Computed values

compound; case; functional; Pt–N(ring) bond length [angstrom]; r(Pt-OH) [angstrom]; shortest Pt–Ow bond distance [angstrom]; max. platinum–water bond length r(Pt–Ow) [angstrom]
[Pt(CH2N5)(OH)(H2O)2](aq); "square planar, singlet, ligand bound by 1 ring N; ligand, in any protonation state: 5-aminotetrazolate"; B3LYP-D4/C-PCM with no outer waters; 1.989; 1.993; 2.094; 2.107